- CH₃CH₂OH(ads) → CH₂CH₂OH(ads) + H(ads) on Mo(110) at a C₆H₆ precoverage of 1.7 nm⁻², 1.75 nm² cell: optB88-vdW//rev-vdW-DF2 (remark: the same calculation in rev-vdW-DF2 missed its lab check on clean surfaces' barriers) barrier height from the adsorbed reactant to the transition state 0.75 eV, reverse activation barrier from the separately adsorbed products 1.21 eV
- I transfer to the surface (TaI₅* → TaI₄* + I*) on the Si-terminated TaSi₂(101̄2) slab with a preadsorbed Cl layer of 7.9 atoms nm⁻², 1.53 nm² cell: rev-vdW-DF2 (remark: this method missed its lab check on clean surfaces' barriers; the surface itself rearranges; the layer rearranges into a lower form than its reference; an adsorbed state may be short-lived; counts from the reactant's rearranged layer; the top may be too high, as its layer is in a higher form than the reactant's; may include a further rebuilding of the surface; only an estimate, as no saddle converged) barrier height from the adsorbed reactant to the transition state 0.83 eV
- the reaction Hf(NH3)Br3* → Hf(NH3)Br2* + Br* on Hf/N-terminated HfN(100): RPBE//rev-vdW-DF2 barrier height from the adsorbed reactant to the transition state 0.27 eV
- hfac ligand loss from Rh(hfac)(CO)₂* to give Rh(CO)₂* and hfac* on Rh(100), hfac: hexafluoroacetylacetonate: rev-vdW-DF2 (remark: this method missed its lab check; the saddle has no imaginary mode on a rigid slab; the barrier may be too low, as DFT didn't follow the whole path) barrier height from the adsorbed reactant to the transition state 0.91 eV, saddle-point energy with respect to the gaseous reactant -3.35 eV
- *CCO → *C2 + *O over Ir(100): RPBE//rev-vdW-DF2 barrier height from the adsorbed reactant to the transition state 2.79 eV
- SiFI2* → SiI2* + F* on Co/Si-terminated CoSi2(110): optB88-vdW//rev-vdW-DF2 (remark: the same calculation in rev-vdW-DF2 missed its lab check) barrier height from the adsorbed reactant to the transition state 0.80 eV
- Si₂Cl₆* → SiCl₂SiCl₃* + Cl* step on IrSi(011) with Si termination, axes b < a < c, and 19.1 Ir per nm² preadsorbed, 1.57 nm² cell: r²SCAN+rVV10//rev-vdW-DF2 (remark: the same calculation in rev-vdW-DF2 missed its lab check on clean surfaces' barriers; the surface itself rearranges; the saddle is mainly another motion than the bond's breaking) barrier height from the adsorbed reactant to the transition state 0.10 eV, saddle-point energy with respect to the gaseous reactant -1.03 eV
- reaction Ru(cymene)(chd)* → Ru(cyclo[C(CH(CH2)(CH3))CHCHC(CH3)CHCH])(chd)* + H* on Ru(10-15) precovered with 5.9 O per nm², 1.69 nm² cell, chd: 1,3-cyclohexadiene, cymene: p-cymene: optB88-vdW//rev-vdW-DF2 (remark: the same calculation in rev-vdW-DF2 missed its lab check on clean surfaces' barriers; the layer rearranges into a higher form than its reference, and a lower one may exist; an adsorbate's ring lies on the surface, and has nearly left its metal; an adsorbed state may be short-lived; it may split as it lands; the search may have missed a lower arrangement of the layer) barrier height from the adsorbed reactant to the transition state 0.66 eV
- reaction Al(N(CH3)2)3I* → Al(N(CH3)2)3* + I* on Al/Cu-terminated θ-CuAl2(101): optB88-vdW//rev-vdW-DF2 (remark: the same calculation in rev-vdW-DF2 missed its lab check) barrier height from the adsorbed reactant to the transition state 0.57 eV
- surface reaction SiI₃N(CH₃)₂_ads → SiI₂N(CH₃)₂_ads + I_ads on Ti₅Si₃(0001), Si/Ti termination: RPBE//rev-vdW-DF2 (remark: the program warned about an electronic state; it probably has a faster way to split; the saddle is mainly another motion than the bond's breaking) barrier height from the adsorbed reactant to the transition state 0.07 eV, saddle-point energy with respect to the gaseous reactant -0.15 eV
- the reaction Al(CH3)2Cl* → Al(CH3)2* + Cl* on Al/Ni-terminated NiAl(110) precovered with 7.5 CH3 per nm², 0.94 nm² cell: rev-vdW-DF2 (remark: this method missed its lab check on clean surfaces' barriers; an adsorbed state may be short-lived; the layer has a lower arrangement that the search missed; the barrier may be far too high, as the path may not begin at the reactant's lowest pose; the layer rearranges into a higher form than its reference, and a lower one may exist) barrier height from the adsorbed reactant to the transition state 0.79 eV
- reaction SiCl* → Cl* + Si* on Si-terminated NbSi2(10-12) precovered with 3.9 N per nm², 1.53 nm² cell: optB88-vdW//rev-vdW-DF2 (remark: the same calculation in rev-vdW-DF2 missed its lab check on clean surfaces' barriers; the surface itself rearranges; the layer has a lower arrangement that the search missed; the search may have missed a lower arrangement of the layer) barrier height from the adsorbed reactant to the transition state 0.41 eV
- reaction AlH(N(CH3)2)* → Al(N(CH3)2)* + H* on Al-terminated D023-ZrAl3(110): r²SCAN+rVV10//rev-vdW-DF2 (remark: the same calculation in rev-vdW-DF2 missed its lab check) barrier height from the adsorbed reactant to the transition state 0.75 eV
- the reaction CH3NH* → CH3* + NH* on Al/Cu-terminated η2-CuAl(001) (axes b < c < a): rev-vdW-DF2 (remark: this method missed its lab check) barrier height from the adsorbed reactant to the transition state 2.23 eV
- cyclo[C(CH₂CH₃)(SiI₃)CHCHCHCH]* → (EtCp)* + SiI₃* on the Ni/Si-terminated NiSi(010) surface (axes b < a < c): optB88-vdW//rev-vdW-DF2 (remark: the same calculation in rev-vdW-DF2 missed its lab check; the surface itself rearranges) barrier height from the adsorbed reactant to the transition state 0.60 eV, saddle-point energy with respect to the gaseous reactant -1.56 eV
- reaction SiH3N(CH3)2* → N(CH3)2* + SiH3* on Si-terminated tetragonal WSi2(112) precovered with 4.0 N(CH3)2 per nm², 1.24 nm² cell: RPBE//rev-vdW-DF2 (remark: only an estimate, as no saddle converged; the reactant is unbound in this method, so this means little) barrier height from the adsorbed reactant to the transition state 3.24 eV